First-principles data

crystal; space group; system; theory; remark; A_iso(¹⁷⁷Hf) [MHz]; axial hyperfine constant b of hafnium-177 with A∥ = a + 2b [MHz]
monoclinic HfO₂; No. 14; interstitial W atom (Wᵢ), charge -1, spin 1/2, about C1 symmetry, nucleus: Hf with 7 O at 2.07 to 2.24 Å, 2.88 Å from the atom with the most spin; PBEsol on HSE06 geometries; "hardly checked against measurements for such a metal; the isotropic part lacks core polarization"; -4.74; -0.93